Simulation summary

| compound | space group | system | functional | remark | quadrupole coupling eQVzz/h of ⁹¹Zr [MHz] |
|---|---|---|---|---|---|
| monoclinic ZrO2 | P21/c | F_O–F_i pair, charge -1, spin 1/2, on the O site with 3 Zr at a mean 2.09 Å, about C1 symmetry, nucleus: Zr with 6 O at 2.03 to 2.30 Å and 1 F at 2.34 Å, 3.42 Å from the atom with the most spin | DD-PBE0 on HSE06 geometries | not checked against measurements | -42.9 |